Crystal	Symmetry	System	Method	Remark	Result
monoclinic WMoS2Se2	Pm	neutral vacancy on the molybdenum sublattice (VMo) (next to 2 S and 4 Se), 24-atom cell, from the pure elements	SevenNet-l3i5+D3(BJ) (machine-learned potential)	-	defect formation energy 4.01 eV
B1 ZrN	-	(001) surface plane, 13.8 Å film	PBE	-	average distance from each atom to its closest neighbor 2.236 angstrom; film thickness t from the outermost nuclear positions 11.56 angstrom; shortest interatomic distance d_min 2.138 angstrom
monoclinic InAlPAs	Pm	germanium substitutional on arsenic (GeAs) (site 2 of 3), 1 in 6	PBE	doubtful	total spin moment per cell 0.403 Bohr magnetons; maximum spin magnetic moment on a single atom 0.034 Bohr magnetons
TiSnS4	P2/m	sheet, 2 layers	LDA	-	work function Φ 6.54 eV